crystal  space group  case  method  remark  result  experiment
AgAlS2  P3m1  In substituting for Ag, 1 in 9  GW (G₀W₀@r2SCAN)  -  calculated widest band gap in the vicinity of the Fermi level 1.939 eV; calculated HOMO-LUMO gap 1.939 eV  undoped AgAlS2 (chalcopyrite, I-42d): band gap 3.13 eV
AgH4WNS4  I-4  -  r2SCAN+D3(BJ)  -  threshold energy for strong absorption (10 per micrometer) 2.177 eV; 589 nm reflectivity 30.08 %; RI at 589 nm 3.416; extinction coefficient at 589 nm 0.206; RI at 193 nm 1.831; extinction coefficient at 193 nm 1.141  -
rhombohedral MnPbMg₂O₆  #146  substitutional tantalum impurity at the lead site, substituted fraction x = 1/4  r2SCAN+rVV10  -  total spin magnetic moment of the cell 13 μB; maximum spin magnetic moment on a single atom 2.926 μB  -
hexagonal PdNbSi  #189  (10-10) surface plane, 14.8 Å thick layer  DFT-PBEsol  -  electronic density of states near the Fermi level (within about 0.2 eV) 0.698 states/eV per atom  -
Ti5Si  Cmmm  (100) surface, 5.9 Å film  DFT-r2SCAN  -  electronic density of states near the Fermi level (within about 0.2 eV) 1.060 states/eV per atom  -
monoclinic TaInBaO₅  #15  (010) surface plane, 9.7 Å thick layer  DFT-r2SCAN  -  ionization potential 5.37 eV  -
triclinic CrCa₂N₃  #2  (100) surface plane, 4.7 Å thick layer  optB86b-vdW  -  ionization potential 2.84 eV  -
rhombohedral Ga₂In₂BAs₅  #160  (11-20) surface plane, 4.0 Å thick layer  DFT-HSE06  -  calculated smallest direct gap 2.234 eV  -
monoclinic ordered Mg₀.₃₇₅Cd₀.₆₂₅Se  #6  substitutional arsenic impurity at the selenium site (site 6 of 6), substituted fraction x = 1/16  HLE17  -  total spin magnetic moment of the cell 0.990 μB; maximum spin magnetic moment on a single atom 0.370 μB  -
orthorhombic Pd₂Se₃  #63  two-dimensional crystal, N = 2 layers  HSE06+D3  -  calculated smallest direct gap 1.258 eV  -
tetragonal CoYLa₂Mg  #123  neutral yttrium vacancy, 30-atom supercell, elemental reference states  DFT-PBEsol  doubtful  formation energy E_f 1.97 eV  -
tetragonal Al₅Ni₂CoRu₂  #123  (110) surface plane, 6.2 Å thick layer  DFT-HSE06  -  electronic density of states near the Fermi level (within about 0.2 eV) 0.286 states/eV per atom; spin polarization near E_F 4.39 %; maximum spin magnetic moment on a single atom 1.522 μB  -
Rh9Co2Zn  P4/mmm  neutral Co vacancy, 48-atom cell  HISS  doubtful: the cells may be in different spin or electronic states, so their differences needn't come from the stated change  total spin magnetic moment of the cell 22.29 μB  -
Ta5Si3  Fmmm  In substituting for Si (10-fold site), 1 in 12  DFT-HSE06  -  electronic density of states near the Fermi level (within about 0.4 eV) 0.273 states/eV per atom  -
triclinic TlAsS₂  #2  two-dimensional crystal, N = 2 layers  SG4  -  electron effective mass m* 0.37 mₑ  -
orthorhombic Hg₆CdSeTe₆  #44  substitutional indium impurity at the mercury site (site 1 of 3), substituted fraction x = 1/12  SevenNet-l3i5 (machine-learned potential)  -  ΔE_sub -0.34 eV  -